## Ru(0001), with a quarter layer of O in hcp hollows (2×2), Cl atom (in Cl4W; bonded to W, and to 2 Ru of the surface; Cl-W 2.57 Å, Cl-surface Ru 2.51 to 2.62 Å) of reacted WCl6 (split into Cl4W (on O and Ru) and 2 × Cl (on Ru)), coverage 0.99 per nm²
RPBE ΔSCF on r²SCAN+rVV10 geometries results
remark: not checked against measurements; other products may be lower
Cl 2p3/2 BE shift (after adding the work function of the surface without adsorbates, reference: Cl attached to W in WCl6 vapor): -1.57 eV

## monoclinic ZrO2(-111) hydroxylated to 4.5 bridged OH groups/nm², Cl atom (bonded to Al) of intact adsorbed AlCl3, areal coverage of 0.75 per square nanometer
r²SCAN ΔSCF on r²SCAN+rVV10 geometries results
remark: not checked against measurements; a bond of the surface opens
ΔBE(Cl 2p3/2) vs. Cl bonded to Al in AlCl3(g): -3.77 eV
initial-state contribution to the Cl 2p3/2 core-level shift relative to Cl bonded to Al in gas-phase AlCl3: -2.63 eV
Cl 2p3/2 BE shift due to final-state effects, referenced to Cl bound to Al in AlCl3 vapor: -1.14 eV